Calculated properties

DFT-PBEsol run on (101)-oriented alpha-cristobalite SiO2 with 4.9 Q3 Si-OH surface sites per nm², band of the antisymmetric Ga-C stretch of CH3 bonded to Ga (one mode per cell) at the reacting site after the step O-SiMe3* + GaMe3 → O-GaMe2* + SiMe4 (earlier: SiMe3(NMe2) binds at O-H and loses NMe2 as HNMe2), 1.6 nm² cell (remark: the product may have lower forms) finished: average length of the stretching bonds = 1.941 Å